{"compound": "amorphous SiO2 with 4.1 OH per nm²", "system": "tris(dimethylamino)silane adsorbed on a full inhibitor layer of (dimethylamino)trimethylsilane (bound by SiMe3(NMe2) + H* → SiC3H9* + C2H7N; 2.8 per nm²), 1.45 nm² cell", "method": "transition-state theory on r2SCAN+rVV10", "remark": "not checked against measurements; one patch of a glass that a learned potential made; the slab has a lower form; with estimated vibrations", "common logarithm of k_des in s⁻¹ for the molecularly adsorbed species leaving intact at 150 °C": 12.2}